First-principles data

PBEsol run on (110) OsRuB₄ surface (Pmm2), 7.3 Å thin film finished: density of states within about 0.2 eV of the Fermi level = 0.299 states/eV per atom
LDA run on In2Ga2As3Sb (R3m) (remark: doubtful: it includes the strain energy of another functional's geometry) finished: formation energy = -0.2 eV/atom
MACE-MPA-0 (machine-learned potential) run on Ni3Ru5Ge2Si2 (Pm) finished: bulk modulus = 210 GPa
HSE06 run on wurtzite SiGe finished: calculated band gap = 1.0 eV [measured: Si0.5Ge0.5 (alloy, amorphous): optical gap 1.45 eV (film, hydrogenated a-Si,Ge:H, about 50 at.% Ge, glow discharge, Tauc plot)]
r²SCAN run on (110) ThCoGa₄ surface (Cmcm), 11.9 Å thin film finished: mean distance to the nearest neighbour = 2.536 Å, distance between the film's outermost nuclei = 10.79 Å, shortest distance between two atoms = 2.330 Å
PBE run on Li3In (I4/mmm), (100) surface, 4.2 Å film finished: mean distance to the nearest neighbour = 2.840 Å, distance between the film's outermost nuclei = 3.042 Å, shortest distance between two atoms = 2.806 Å
SCAN run on TaW₆ (Fmmm) finished: calculated band gap = 0.0 eV
PBEsol run on beta-V₂N, Va_N⁰ center (site 2 of 2), 27-atom supercell finished: mean outward shift of the defect site's first shell of neighbours = -0.014 Å, largest shift of a host atom = 0.024 Å
SevenNet-0 (machine-learned potential) run on Ge₃Si₃N₈ (R3), O_N center (next to 2 Ge and 1 Si), 1 in every 16 substituted finished: substitution energy = -1.8 eV
RPBE run on Fe₂Ni, thin (101̄0)-oriented layer, roughly 10 Å in thickness, a {211} face of the cubic parent, outermost iron substituted with ruthenium finished: magnetic moment = 1.5 μB/atom
PBE run on NiIr₃ (Pm3̄m) (remark: doubtful: it includes the strain energy of another functional's geometry) finished: energy of mixing from Ir and Ni in the Fm-3m structure = 91.63 meV/atom
vdW-DF2 run on NiO (Fm-3m), neutral O vacancy, 32-atom cell, O-rich (remark: doubtful: it includes the strain energy of another functional's geometry) finished: formation energy = 1.8 eV